First-principles data

compound	space group	case	method	remark	E_vac − E_VBM [eV]
Ag2PdF5(110)	C2/c	9.6 Å film	GAM	-	5.75
GaAgTe2(010)	P21/c	8.2 Å film	r2SCAN meta-GGA	-	5.38
RuRb2Cl5Br(100)	I4mm	3.5 Å film	r2SCAN meta-GGA	-	5.99
Mg2CaS3(010)	Immm	5.4 Å film	SCAN+rVV10	-	5.59
ZnCN2(110)	I-42d	15.5 Å film	DFT (PBEsol)	-	6.14
Pb2FeTaO6	I4/m	(100) surface, 5.6 Å film	rMS-RPBEl	not the ground state	3.93
SiSn(001)	I213	3.6 Å film, hydrogen-capped	DFT-LDA	-	4.79
MnPt3O8	-	neutral O vacancy (next to 3 Pt) in a sheet, 36-atom cell	DFT (PBEsol)	not the ground state	6.99
Cd2MgSe3(10-10)	P-3m1	13.7 Å film	HSEsol	-	6.28
Li2RbF3(100)	I4/mmm	3.8 Å film	DFT (PBEsol)	-	6.92
Ba2MgAsSb	-	(100) film, about 10 Å thick (on the ordered crystal's own axes), with Ca for the outermost Ba	DFT (PBEsol)	-	3.79
Mo3S5Te	-	phosphorus substitutional on sulfur (P_S) (site 3 of 5) in a sheet, 1 in 15	HSE06 hybrid DFT	doubtful	5.59